According to r2SCAN, AlN (P6₃mc, hexagonal) (wurtzite, (101̄1)[1̄21̄0] shear, all other stress components relaxed) has a bond distance r_Al–N (bond with the largest elongation, shear strain 17.5%) of 1.941 Å, a bond distance r_Al–N (bond with the largest elongation, shear strain 21%) of 1.952 Å, a bond distance r_Al–N (bond with the largest elongation, shear strain 24.5%) of 1.959 Å, a bond distance r_Al–N (bond with the largest elongation, shear strain 26.2%) of 1.961 Å and a bond distance r_Al–N (bond with the largest elongation, shear strain 28%) of 1.957 Å.